Computed values

Task: estimate the r²SCAN+rVV10 result for In4AsSe3 (I4/mmm, #139).
Answer: nearest-neighbour bond length d(In–As) 2.82 Å and nearest-neighbour bond length d(In–Se) 2.88 Å

Q: What does r²SCAN give for CrPdPt4 (Pmmm, #47)?
A: The nearest-neighbour Pt–Pt distance is 2.67 Å, the nearest-neighbour bond length d(Cr–Pt) is 2.74 Å and the nearest-neighbour Pd–Pd distance is 2.75 Å.